Simulation summary

When CH₄ on a 2×2 InP(100) surface terminated in P dimers, one H per dimer (associative (non-dissociative) adsorption at 0.72 nm⁻²) is calculated with r2SCAN+rVV10, the d_min(C_ads···In_surf), nonbonded is 3.73 angstrom and the largest change in C–H bond distance upon adsorption is 0.004 angstrom.